Calculated properties

When a metal-ferroelectric-metal stack of (001)-oriented Pca2_1 Hf0.5Zr0.5O2 and Si-terminated MoSi2(001) at zero bias (8 cation planes thick, ordered alloy, tetragonal MoSi2 strained to fit the film, abrupt single-domain model, polarization counted from cubic fluorite, polarized from bottom to top, with one O vacancy in the outermost layer at the top interface, one per 53 Å², neutral cell) is calculated with PBEsol on r2SCAN+rVV10 geometries (remark: not checked against measurements), the uncorrected energy cost of creating a vacancy, taking O2 at 0 K as the reference state is 4.30 eV. We ran CCSD(T)//ωB97X-D3(BJ) on the CHClI + F channel of gas-phase CHFClI dissociation (remark: not checked against measurements) and found that its bond dissociation energy D_0 is 4.51 eV. When the reaction O-H* + MoO2Cl2 → O-MoO2Cl* + HCl at a full inhibitor layer of ethanol (bound by EtOH + OH* → C2H5O* + H2O; 3.4 per nm²), less one molecule per cell, on amorphous WO3 surface bearing 4.1 OH groups per square nanometer, a model of the native oxide on W metal (lateral cell area: 1.46 nm²) is calculated with ωB97M-V//r2SCAN+rVV10 (remark: not checked against measurements; one patch of a glass that a learned potential made), the energy change of reaction from isolated reactants to adsorbed products is -0.37 eV and the ΔE, separated reactants → separated products is 0.06 eV. When As on N's site in beta-Si3N4 [P63/m] (charge -3, spin 1/2, on the N site with 3 Si at a mean 1.74 Å, about C1 symmetry, nucleus: Si with 4 N at 1.75 to 1.79 Å, 2.63 Å from the atom with the most spin) is calculated with r2SCAN on HSE06 geometries (remark: this charge is never the stable one; the isotropic part lacks core polarization), the isotropic hyperfine constant a(²⁹Si) is -22.6 MHz and the anisotropic part b of the silicon-29 hyperfine interaction (where A∥ = a + 2b) is -3.27 MHz. We ran rev-vdW-DF2 on an ordered monolayer of the silanetriol C11H26O3Si (O-H* + R-Si(OH)3 → O-Si(OH)2R* + H2O, R = undecyl) on OH-covered (0001) face of α-Al2O3 bearing 15.3 bridging OH groups per square nanometre (areal density 5.11 nm⁻², 1-molecule supercell) (remark: not checked against measurements; the silanes aren't cross-linked) and found that its energy of reaction per attached molecule starting from the unfunctionalised substrate and the gas (negative if downhill) is -0.80 eV and its grafting energy per unit area from the vapour onto the ungrafted surface (negative = favourable) is -4.1 eV/nm². We ran r2SCAN + harmonic transition-state theory on missing O atom near the interface of amorphous HfO2 with amorphous Al2O3 (5.0 Å into the amorphous Al2O3 from interface 1, total charge 0, reaction: the O vacancy + H2 → 2 H on its cations) (remark: one path at one site in one model; may include a change elsewhere in the stack; only H's modes are counted, with one too many at the saddle; no tunnelling; not checked against measurements) and found that its hydrogen/deuterium rate ratio of the forward reaction at 125 °C is 1.5, its hydrogen/deuterium rate ratio of the forward reaction at 400 °C is 1.3, its reverse H/D kinetic isotope effect at 125 °C is 2.1 and its reverse H/D kinetic isotope effect at 400 °C is 1.3. We ran r2SCAN-D4//ωB97X-D3(BJ) on the product complex of the gas-phase silylation ZrF4 + SiH4 → Zr(SiH3)F3 + HF (singlet) (remark: not checked against measurements) and found that its enthalpy relative to the separated reactants at 298 K is 183.8 kJ/mol. We ran r2SCAN with a full core hole on an O atom (neighbours Zn at 1.93 Å (which has 2 O), Zn at 2.05 Å (4 O), In at 2.14 Å (5 O), In at 2.15 Å (5 O); 3.14 Å from the defect) at an O vacancy (charge 0; the missing O was bonded to 1 In and 3 Zn; nearest metals Zn at 1.5 Å, Zn at 1.7 Å, Zn at 1.8 Å, In at 2.3 Å and Zn at 3.3 Å) in amorphous In-Ga-Zn-O (In:Ga:Zn = 1:1:4) (1 eV line broadening, absolute energy scale set by the measured peak of ZnO) (remark: such values missed their lab check; a learned potential made the glass) and found that its X-ray absorption onset E_onset at the O K edge (0.25 Mb criterion) is 531.57 eV, its centroid energy of the O K-edge absorption spectrum between 528 and 548 eV is 538.73 eV, its energy of the 1st of 3 peaks in the oxygen K-edge X-ray absorption spectrum is 533.6 eV, its O K-edge XAS peak position (peak 2 of 3) is 538.5 eV and its O K-edge absorption peak energy (3rd of 3 peaks) is 545.6 eV.